Calculated properties

[DFT (PBEsol)] YMnIrGe2 (F222): magnetization M = 0.55 μB/atom
[OFR2] Ti-Pd-Ni-Ga compound TiPdNiGa (F-43m, no. 216), on the lattice of TiPdNiAl: magnetization M = 0.00 μB/atom
[r2SCAN+SOC] paramontroseite VO2 (Pnma), -2% biaxial strain in the (001) plane: magnetization M = 0.33 μB/atom
[HSE06 hybrid DFT] manganese cobalt germanide (Mn₃Co₄Ge) (I4/mmm, no. 139), +0.8% biaxial strain in the (100) plane: magnetization M = 2.23 μB/atom
[HSE12s] Cr-Ga compound CrGa (Cmcm, no. 63) (remark: doubtful: it relaxed to a cell whose proportions differ from the given one's by over 8%): magnetization M = 2.09 μB/atom
[DFT (PBEsol)] Fe-Co compound FeCo (Amm2, no. 38) (remark: doubtful: the cells may be in different spin or electronic states, so their differences needn't come from the stated change): magnetization M = 0.18 μB/atom [lab value: FeCo (CsCl type (B2), Pm-3m): saturation moment per atom 2.35 μB (atomically ordered)]
[HSE06 hybrid DFT] barium silver molybdenum sulfide (BaAg₂MoS₄) (I222, no. 23) (remark: not the ground state): magnetization M = 0.25 μB/atom
[r2SCAN+SOC] Fe₂BaSi₂N (I4/mmm, no. 139): magnetization M = 0.59 μB/atom